{"compound": "film of Ta3Zr on a-HfO2", "method": "r²SCAN with HSE06 band edges", "remark": "a learned potential made the glass; doubtful", "p-type Schottky barrier [eV]": 4.32}